First-principles data

| Compound | Space group | Case | Theory | Remark | Result | experimental value |
|---|---|---|---|---|---|---|
| trigonal Ag₃In | P3̄m1, #164 | neutral V_Ag defect (next to 9 Ag and 3 In), 36 atoms per supercell | PBEsol | doubtful | DOS within ~0.4 eV of EF 0.290 states/eV per atom | - |
| monoclinic GeNiPdSi(0 1 0) surface | P2₁/m, #11 | thickness t = 3.4 Å | PBE | - | vacuum work function 4.57 eV | - |
| Co3Ir | Pm-3m | - | r2SCAN+rVV10 | doubtful: it includes the strain energy of another functional's geometry | mixing enthalpy (reference states: Ir and Co, both in space group Fm3̄m) 54.75 meV/atom | - |
| YIn2N3 | P-3m1 | neutral Y vacancy, 24-atom cell | PBEsol | - | average outward relaxation of the first-neighbor shell around the defect 0.134 Å; largest displacement of a host atom 0.138 Å | - |
| rhombohedral ordered CdS₀.₂Te₀.₈(112̄0) surface | R3m, #160 | thickness t = 6.9 Å | PET-MAD-S 1.6 (machine-learned potential) | - | surface energy σ 0.30 J m-2 | - |
| rhombohedral C₃Nb₂Ta | R32, #155 | - | LDA | - | DOS within ~0.4 eV of EF 0.728 states/eV per atom; maximum phonon frequency at Γ (simulation cell) 544.2 cm^-1; E_mix (ref. NbC and TaC, both P6̄m2) -0.907 meV/atom | - |
| hexagonal BN | P6̄m2, #187 | freestanding sheet, thickness 1 layer | rVV10 | - | electron affinity χ 1.33 eV | BN (cubic, F-43m): electron affinity -0.3 eV |
| trigonal Se₄TaTe₄W₃ | P3m1, #156 | Sb_Te defect (site 2 of 4), substituted fraction x = 1/12 | rVV10 | - | DOS within ~0.4 eV of EF 0.428 states/eV per atom | - |
| hexagonal CSn | P6₃mc, #186 | B_C defect (site 2 of 2), x_B = 6.25% | RPBE | - | calculated largest eigenvalue gap in the neighborhood of the Fermi level 0.771 eV; calculated occupied-unoccupied gap 0.000 eV | - |
| tetragonal BaGeIn₂Si | I4mm, #107 | neutral V_Ge defect, vs. pure elements, 25 atoms/cell | PET-OMAD-S (machine-learned potential) | doubtful: it relaxed to a cell whose proportions differ from the given one's by over 8% | ΔEf 0.33 eV | - |
| PdCdHgAl | Pm | - | PBEsol | - | DOS within ~0.4 eV of EF 0.327 states/eV per atom; E_mix (ref. PdCd₂Al and PdHg₂Al, both Pm) -9.522 meV/atom | - |
| rutile GeO2 | P42/mnm | (100) surface, 11.1 Å film | HSE06@PBE | - | electron affinity χ 5.95 eV | - |
| Br₄Cl₂Pb₃ | - | freestanding sheet | PET-OMat-S (machine-learned potential) | doubtful: the cell and its end members may not have kept one structure | mixing enthalpy ΔH_mix with respect to PbBr₂ and PbCl₂ in the same 2D structure 0.203 meV/atom | - |
| rhombohedral GeMgO₆SiZn | R3, #146 | - | SevenNet-0 (machine-learned potential) | - | elastic Debye temperature θD 597.9 K | - |
| orthorhombic Cl₆CsRbSr₂ | Amm2, #38 | - | HSE06 | doubtful: it includes the strain energy of another functional's geometry | E_mix (ref. CsSrCl₃ and RbSrCl₃, both Cmcm) 0.892 meV/atom | - |
| monoclinic Ge₂NiRu | P2₁/m, #11 | - | PBEsol | - | formation energy from the elements -0.31 eV per atom | - |